DFT results

- bare Cu(111) vs. a-SiO2 (4.1 OH/nm²), initial uptake of bis(cyclopentadienyl)dimethylhafnium after the inhibitor (dimethylamino)trimethylsilane (100 Pa; a full layer wherever it stays), 10 Pa precursor partial pressure: transition-state theory on optB88-vdW//r2SCAN+rVV10 (no better than guessing on published processes) (remark: r2SCAN+rVV10 missed its lab check on sticking probabilities; first steps on ideal surfaces, not a film's selectivity; one patch of a glass that a learned potential made; the limits are for a further step that takes 1 s or no time; the slab has a lower form; this approach missed its lab check on selectivity; uptake on Cu(111) may be too high; uptake on SiO2 is rough) lower limit of log10 r_uptake(Cu(111)) − log10 r_uptake(SiO2) at 150 °C 15.4, lower limit of log10 r_uptake(Cu(111)) − log10 r_uptake(SiO2) at 250 °C 12.3, upper limit of the common logarithm of the uptake rate on Cu(111) divided by that on SiO2, 150 °C 21.2, upper limit of the common logarithm of the uptake rate on Cu(111) divided by that on SiO2, 250 °C 17.1